First-principles data

* OH-terminated α-cristobalite SiO2(101) with 4.9 OH nm⁻² as single silanols, reaction O-SiH(NMe2)2* + H2O → O-Si(NMe2)2(OH)* + H2 (co-reactant's ligand exchange; following O-H* + SiH(NMe2)3 → O-SiH(NMe2)2* + HNMe2; the grafted Si is bonded to one O of the surface), 1.63 nm² cell: HSE06-D3(BJ)//r²SCAN+rVV10 with a CCSD(T) cluster correction (remark: not checked against measurements) adsorption energy before reaction (negative if bound) -0.68 eV, reaction energy (from the separated reactants to the separated products) -1.04 eV, reaction energy (from the separated reactants to the adsorbed products, before desorption) -0.64 eV
* Si(111):Cl with one Cl per top Si, etch step (*Si)3SiCl + Br(g) → (*Si)2SiBrCl + *Si• (Br• breaking the Si-Si back bond), 1.15 nm² cell: HSE06-D3(BJ)//r²SCAN+rVV10 with a CCSD(T) cluster correction (remark: not checked against measurements; without the halogen atom's spin-orbit coupling) adsorption energy before reaction (negative if bound) -0.16 eV, reaction energy (from the separated reactants to the product) 0.58 eV